Calculated properties

ordered AlP0.25As0.75 in R3m
functional: DFT (r2SCAN)
lattice constant a: 3.978 Å
lattice constant c: 38.96 Å

S2Se2VW in P3m1, neutral point defect O_i, 24-atom supercell
functional: r2SCAN+rVV10
remark: doubtful
density of states within about 0.4 eV of the Fermi level: 0.183 states/eV per atom
spin polarisation near the Fermi level: -35.16 %

Lu2NbO8Ta in P2
functional: DFT (PBE)
remark: doubtful: it includes the strain energy of another functional's geometry
formation energy: -3.2 eV per atom

M'-YTaO4 in P2/c, (010) surface, 10.8 Å film
functional: DFT (LDA)
remark: doubtful: it includes the strain energy of another functional's geometry
surface energy: 1.0 J/m²

AsFeSi in F-43m, neutral point defect As_Si, 24-atom supercell, referenced to the pure elements
functional: AM05
formation energy: 0.4 eV

CuIr in P-6m2
functional: DFT (PBEsol)
lattice constant a: 2.655 Å
lattice constant c: 4.275 Å
density: 16.28 g/cm³
mean distance to the nearest neighbour: 2.630 Å
shortest distance between two atoms: 2.630 Å

Al4CuPt in I422
functional: DFT (PBEsol)
density of states within about 0.4 eV of the Fermi level: 0.355 states/eV per atom

defect chalcopyrite mercury gallium selenide, neutral point defect Se_Hg, 35-atom supercell
functional: DFT (PBEsol)
mean outward shift of the defect site's first shell of neighbours: 0.044 Å
largest shift of a host atom: 0.188 Å